| Compound | Space group | Case | Theory | Remark | Distance between the Ni-Al neighbours that the load stretches most (at 14% shear strain) [Å] | Distance between the Ni-Al neighbours that the load stretches most (at 17.5% shear strain) [Å] | Distance between the Ni-Al neighbours that the load stretches most (at 21% shear strain) [Å] | Distance between the Ni-Al neighbours that the load stretches most (at 24.5% shear strain) [Å] |
|---|---|---|---|---|---|---|---|---|
| AlNi3 | #221 | L1₂, (111) plane, [11-2] shear direction, other stresses zero | DFT (PBEsol) | past the first instability in PBEsol | 2.638 | 2.678 | 2.719 | 2.761 |